First-principles data

Ca$_{4}$MgTe$_{3}$S$_{2}$ (No. 44)
functional: SCAN
remark: doubtful: it includes the strain energy of another functional's geometry
Ca$_{4}$MgS$_{5}$–Ca$_{4}$MgTe$_{5}$ mixing energy (Immm endmembers as reference): 62.18 meV/atom